Calculated properties

When gaseous MoCl3(NCMe)⁻ (rearranged, anion of: (acetonitrile)trichloromolybdenum) is calculated with ωB97M-V//ωB97X-D3(BJ), the ground-state spin multiplicity is 3.